{"formula": "monoclinic ThPaPt₂", "sg": "P2₁/c, no. 14", "xc": "DFT (r2SCAN)", "density [g/cm^3]": 15.03, "energy above the convex hull of competing phases [meV atom⁻¹]": 26, "atomisation energy per atom [eV atom⁻¹]": 7.03, "DOS at EF [per eV per atom]": 1.12}
{"formula": "orthorhombic Pb₂OF₂", "sg": "Ibam, no. 72", "expt.": "Pb2OF2 (phase not stated): density 8.16 g/cm³ (tetragonal)", "xc": "r2SCAN+rVV10", "density [g/cm^3]": 8.45, "energy above the convex hull of competing phases [meV atom⁻¹]": 57, "atomisation energy per atom [eV atom⁻¹]": 4.17}